[r²SCAN] niobium trialuminide in I4/mmm, #139, phosphorus trapped by the aluminum vacancy, energetically most favorable Al site, P adjacent to 8 Al and 4 Nb: shortest P-Al interatomic distance = 2.71 angstrom, shortest P-Nb interatomic distance = 2.79 angstrom, off-center displacement of P from the vacancy at the nearest ideal Al site = 0.00 angstrom